* aqueous [Ce(C₂H₇O₇P₂)(H₂O)₇]³⁺ ion, tricapped trigonal prismatic, singlet, ligand bound by 2 phosphoryl O, protonated at alcohol O and phosphoryl O ×3; ligand, in any protonation state: 1-hydroxyethane-1,1-diphosphonate: B3LYP-D4/C-PCM with no outer waters r(O–H) for the most positive H 0.976 Å, vibrational zero-point energy 764.3 kJ/mol, coordination number of the Ce center 9
* OsAl (space group Pm-3m), free-standing 0.99 nm diameter [110] nanowire, 24 atoms per repeat, as Al12Os12, 300 K, current along the wire: PBEsol + non-self-consistent spin-orbit coupling on rescaled r2SCAN geometries (remark: not checked against measurements; partly reconstructed from the ideal cut; very sensitive to the Fermi level) ballistic electrical conductance for a chemical potential shift of -0.2 eV 1.80 G₀, ballistic electrical conductance for a chemical potential shift of -0.1 eV 1.43 G₀, ballistic electrical conductance for a chemical potential shift of +0.1 eV 2.90 G₀, ballistic electrical conductance for a chemical potential shift of +0.2 eV 4.50 G₀
* Si, (Te(Si) + S(Si)) complex, net spin 1 μB at charge +1 and 0 μB at charge 0: HSE06 (remark: depends on the cell's size) configuration coordinate displacement ΔQ for the +1/0 transition 0.47 amu^½ Å, maximum ionic displacement between the +1 and 0 charge states 0.03 Å
* gas-phase protolysis Pt(CH3)3Cp + CH3SH → Pt(CH3S)(CH3)2Cp + CH4: ωB97M-V//ωB97X-D3(BJ) Eckart transmission coefficient for the highest-energy transition state at 100 °C 3.1, Eckart transmission coefficient for the highest-energy transition state at 200 °C 1.9, Eckart transmission coefficient for the highest-energy transition state at 300 °C 1.5, Eckart transmission coefficient for the highest-energy transition state at 400 °C 1.4
* m-HfO₂, (Sc(Hf) + C(O)) complex, charge +3, on the O site with 3 Hf at 2.04 to 2.14 Å, atom: Sc with 6 O at 2.00 to 2.31 Å and 1 C at 2.39 Å, part of the defect: HSE06 ΔSCF on r2SCAN geometries (remark: such values missed their lab check, which had only other elements) Sc 2p binding energy minus that of scandium substituting for hafnium in charge state -1 1.21 eV
* one hydrogen atom replacing a host atom 2.0 Å beneath the (111) face of ferromagnetic nickel, H sits at the side of the vacancy, whose formation is included: RPBE on rescaled rev-vdW-DF2 geometries (remark: the same calculation in rev-vdW-DF2 missed its lab check on pure metals) E_f(H_Ni) with μ_H = ½ E(H₂, g) and μ_Ni from ferromagnetic bulk Ni 1.22 eV, ΔE_seg (this site minus the equivalent site at 4.0 Å depth) -0.20 eV
* polar orthorhombic (Pca21) Hf0.5Zr0.5O2 with Y on 3.12% of the cation sites and H on 1.56% of the anion sites, stress-free, one quasi-random Zr16Hf15YO63H cell, uniform polarization reversal with oxygen crossing the cation planes, through Pbcm: PBEsol (remark: the same calculation in r2SCAN+rVV10 missed its lab check; real films switch at far lower fields) intrinsic coercive field from the maximum slope of the switching path, forward 16.8 MV/cm, backward intrinsic coercive field (maximum-slope estimate from the switching path) 16.3 MV/cm
* amorphous In₂O₃, In atom (neighbours O at 2.06, 2.14, 2.26, 2.27, 2.32 and 2.40 Å; nearest metal In at 3.19 Å; 5.8 Å from the defect) at an O vacancy holding one H (charge 0; as H on metal; the missing O was bonded to 4 In; nearest metals In at 2.4 Å, In at 2.5 Å, In at 2.5 Å, In at 2.5 Å and In at 2.6 Å): LAK on r2SCAN geometries (remark: a learned potential made the glass; it may ionize in a larger cell; this form is never the stable one in HSE06) l = 0 component of the spin population in the atom's PAW augmentation sphere 0.003 electrons, p spin population ρ_p inside the atom's PAW sphere 0.002 electrons, d-orbital spin population in the atom's PAW sphere 0.000 electrons
* clean monoclinic ZrO₂(-111), ordered monolayer of the amine C6H7N (R-NH2 → RNH2*, R = phenyl), 4.51 molecules per nm², 2 per cell: r2SCAN+rVV10 on rev-vdW-DF2 geometries (remark: this kind of calculation missed its lab check; such changes were mostly too negative) work function shift ΔΦ on coating (vacuum-level step, excluding band bending) -1.60 eV
* initially bare Ag(100), after adsorbing 3.0 F per nm², removal of one surface atom as Ag(g), 1.33 nm² cell: RPBE//r2SCAN+rVV10 (remark: not checked against measurements; an upper bound) removal energy at the easiest site found, with any ligands taken from the surface 2.09 eV
* C-type Sc₂O₃, Wᵢ: r2SCAN with HSE06 band edges (remark: a lower state may be missing; spin-orbit coupling matters here, and is left out; less sure for a partly filled d or f shell; the host's gap may be too narrow) E(+/0) - E_VBM 4.18 eV, donor ionization energy (+/0) 1.51 eV
* borophosphosilicate glass (Si₂₈B₆P₄O₇₅, B:P:Si = 3:2:14), reaction P-O + HCl → P-Cl + H-O of one molecule with one P-O bond, at one 1.57 Å bond picked as typical, with the attacked P bonded to 4 O, and the leaving O to 1 P and 1 Si at an angle of 123° to the bond, with the molecule beside it, before it reacts: r2SCAN+rVV10 (remark: the glass is a bond-switching model) Bader charge on the attacked P atom 3.77 e, AIM charge on the departing oxygen atom -1.59 e, net atomic charge of the molecule's Cl from Bader analysis -0.47 e, Bader charge of the transferred hydrogen 0.43 e
* α-cristobalite SiO2(101) with 4.9 single silanols per nm², band of the Si-O stretch of OH bonded to Si (mixed with the torsion of OH bonded to Si; 2 modes per cell) at the reacting site after the step O-H* + Hf(NEtMe)4 → O-Hf(NEtMe)3* + HNEtMe, 1.6 nm² cell: r2SCAN+rVV10 (remark: the product may have lower forms) mean length of the bonds involved in the stretch 1.607 Å, axial component of the bond's Cartesian interatomic force constant 28.6 eV/Å², proportion of the band due to the named motion 45 %
* amorphous InGaZnO4, In atom (with a share of the trapped electrons; neighbours O at 2.07, 2.20, 2.24 and 2.31 Å; H at 2.30 Å; nearest metal In at 2.80 Å; 1.95 Å from the defect) at an O vacancy with one H 2.3 Å away (charge -1; as H on metal; the missing O was bonded to 3 In and 1 Ga; the metals nearest to the vacant site are In at 1.9 Å, In at 1.9 Å, Ga at 2.1 Å, In at 2.6 Å and Ga at 3.6 Å): r2SCAN (remark: such values missed their lab check, which had only other elements; a learned potential made the glass; it may ionize in a larger cell; metals trap two of the electrons, and in HSE06 such forms are almost never as stable as charge +1) C_Q (e²qQ/h) of ¹¹⁵In -283 MHz, EFG asymmetry parameter η 0.22
* amorphous indium gallium zinc oxide with an atomic ratio of In:Ga:Zn = 2:3:1, O vacancy holding one H (charge 0; as H on metal; the missing O was bonded to 1 In and 2 Ga; nearest metals Ga at 1.8 Å, Ga at 2.0 Å, In at 2.5 Å, In at 2.6 Å and Ga at 3.5 Å): HSE06 (remark: not checked against measurements; a learned potential made the glass; it may ionize in a larger cell) excess energy over the mean of the next higher and next lower charge states (positive means never the ground state) 0.91 eV
* Ta(110) (clean), band of the C-H stretch of CH bonded to two C and Ru (5 modes per cell) at the reacting site after the step RuCp2 → Ru(C5H5)* + C5H5*, 1.2 nm² cell: rev-vdW-DF2 (remark: the product may have lower forms) mean length of the bonds involved in the stretch 1.089 Å